Computed values

deprotonation of [HfF2(OH)2(H2O)2] to [HfF2(OH)3(H2O)]⁻ and H⁺ in aqueous solution by ωB97M-V/C-PCM//B3LYP-D4 with no outer waters and a literature proton hydration energy (remark: the same calculation in ωB97M-V/SMD missed its lab check) -> pKa at 25 °C 5.8
Co(Me-amd) adsorbed on Co/Si-terminated CoSi(100), Me-amd: N,N'-dimethylacetamidinate by rev-vdW-DF2 -> C-C bond length within the adsorbate 1.50 Å
Aurivillius-phase SrBi2Ta2O9 (space group Cmc21), Ga on Bi's site by HSE06 (remark: a charge may not be stable; a lower state may be missing; the host's gap is unsure) -> transition level above valence band (0/-2) 3.64 eV, transition level below conduction band (0/-2) 0.15 eV
the gas-phase dissociation SiCl(NCO)⁺ → SiCl⁺ + NCO by ωB97M-V//ωB97X-D3(BJ) (remark: not checked against measurements) -> dissociation energy at 0 K 2.53 eV